SiO2 on a Si (111) substrate, abrupt model | r2SCAN with HSE06 band edges (remark: the glass was annealed by switching bonds; doubtful; this method missed its lab check) | photoemission threshold 3.76 eV